Simulation summary

At the r2SCAN+rVV10 level, atomic F adsorbed on a free monolayer of MoS2, with one top S in 16 missing (coverage 0.72 per nm²) shows a q$_{ads}$ (Bader, net) of -0.72 e, an adsorption-induced change in vacuum level, ΔE$_{vac}$ of 0.03 eV and an unsigned net spin moment of the adsorbate by Hirshfeld population analysis of 0.06 μ_B. At the GGA-PBEsol level, chemical (antisite) disorder in Al$_{6}$Re (space group Cmcm, orthorhombic) (chemical long-range order 0.75 on a scale from 0 for random to 1 for ordered) (remark: the perfect host distorts too) shows a Fermi-level DOS per atom of 0.34 states/(eV atom) and an energy per atom relative to the perfect crystal of 0.089 eV per atom. According to r2SCAN+rVV10//rev-vdW-DF2, breakdown of Al(CH3)Cl2 already adsorbed on cobalt (0001) into AlCl2* and CH3* (remark: the same calculation in rev-vdW-DF2 missed its lab check; no saddle, as the path falls straight to the products; a reactant or product has no intact minimum) has a highest energy on the proposed pathway, relative to the vapor-phase reactant of -1.56 eV. According to r2SCAN+rVV10, HfCl4 adsorbed on a full inhibitor layer of bis(dimethylamino)dimethylsilane (bound by SiMe2(NMe2)2 → SiC6H17N2* + ½ H2; 1.9 per nm²), less one molecule per cell, on bare Ru(0001) (1.57 nm² cell) has a shortest adsorbate–surface Cl–Ru distance (Cl of the adsorbate, Ru of the surface) of 2.51 Å, a shortest adsorbate–surface Hf–Ru distance (Hf of the adsorbate, Ru of the surface) of 2.50 Å, a height of the precursor's Hf relative to the undisturbed layer's topmost non-H atom of -2.4 Å and an adsorbate net charge from Bader analysis of -0.57 e. At the r2SCAN+rVV10 level, Hf$_{0.5}$Zr$_{0.5}$O$_{2}$ + 6.25 at.% Ga (cation basis), orthorhombic Pbca, antipolar, with 1.56% of O sites empty to balance the dopant charge (in-plane cell vectors of the polar phase's (111) plane scaled by +3% biaxial strain, own orientation of lowest energy, one special quasi-random Hf$_{15}$Zr$_{15}$Ga$_{2}$O$_{63}$ cell) shows a CN_eff(O) of 3.3 and a mean interatomic distance from O to its bonded neighbors of 2.139 Å. According to rev-vdW-DF2, η2-CuAl (space group C2/m) has a formation energy of -0.22 eV per atom. Experimentally, it has a formation enthalpy of -9.8 kcal/mol (298 K). At the HSE06 on r2SCAN geometries level, an In atom (neighbours O at 2.03, 2.08, 2.13, 2.18 and 2.30 Å; nearest metal Ga at 2.95 Å; 4.71 Å from the defect) at an O vacancy (charge +1; the missing O was bonded to 1 In, 1 Ga and 1 Zn; nearest metals Ga at 1.7 Å, In at 2.0 Å, Zn at 2.3 Å, In at 3.2 Å and Zn at 3.4 Å) in amorphous In-Ga-Zn-O (In:Ga:Zn = 4:2:3) (remark: not checked against measurements; a learned potential made the glass; this method's Ga and In couplings were 30 to 70% too small in two measured radicals; the isotropic part lacks core polarization; this form is never the stable one in HSE06) shows an isotropic hyperfine constant A$_{iso}$ of ¹¹⁵In of 27.6 MHz, a ¹¹⁵In A-tensor principal value (smallest by absolute value) of 24.4 MHz, a principal ¹¹⁵In hyperfine coupling constant of intermediate magnitude of 24.9 MHz and a ¹¹⁵In HFCC (largest-magnitude principal component) of 33.5 MHz. According to r2SCAN with HSE06 band edges, Si incorporated on the As sublattice in zinc-blende BAs (Δμ$_{i}$ = 0 for all elements, relative to the elemental phases) (remark: not checked against measurements) has a defect formation energy with E$_{F}$ halfway between the VBM and CBM of 0.23 eV and an energetically most favorable charge state, Fermi level halfway between VBM and CBM of -1 e. According to transition-state theory on rev-vdW-DF2//r2SCAN+rVV10, the reaction O-H* + HfCl4 → O-HfCl3* + HCl on β-phase Si$_{3}$N$_{4}$(0001) covered by 6.0 OH and 6.0 NH per nm² (1.50 nm² supercell, gas pressure 10 Pa) (remark: this method missed its lab check on sticking probabilities; a lower path may exist; the slab has a lower form) has a log10 of the back-reaction rate constant in s⁻¹ at 250 °C of 8.6 and a log10 of the reaction probability per impingement at T = 250 °C of -8.4. At the r2SCAN+rVV10 level, BuNH2 adsorbed on bare W(110) (coverage 0.88 × 10¹⁴ cm⁻², molecular state) shows a substrate deformation energy E$_{def}$,sub of 0.12 eV, an adsorbate distortion energy of 0.07 eV, an adsorbate-surface interaction energy E$_{int}$ at the adsorbed geometry of -1.97 eV and a nonlocal correlation contribution to the adsorption energy (dispersion) of -0.50 eV. According to r2SCAN with HSE06 band edges + a hydrogenic model with r2SCAN's band mass, F incorporated on the O sublattice in bixbyite In$_{2}$O$_{3}$ (remark: the host's gap may be too narrow; this method missed its lab check) has a charge-state transition level (0/+1) referenced to the VBM of 2.58 eV and a charge-state transition level (0/+1) under the CBM of 0.03 eV. According to rev-vdW-DF2//r2SCAN+rVV10, the reaction O-[C3H9Si]* + Ru(EtCp)2 → O-Ru(EtCp)* + [C3H9Si]EtCp (Ru(EtCp)2 = bis(ethylcyclopentadienyl)ruthenium) at a full inhibitor layer of (dimethylamino)trimethylsilane (bound by SiMe3(NMe2) + H* → SiC3H9* + C2H7N; 2.5 per nm²) on SiO$_{2}$(101) (α-cristobalite, 4.9 single SiOH/nm²) (lateral cell area: 1.63 nm²) (remark: not checked against measurements; from a constrained structure, not a true saddle) has a TS energy relative to separated reactants of 4.61 eV and an activation barrier from the adsorbed state of 5.16 eV.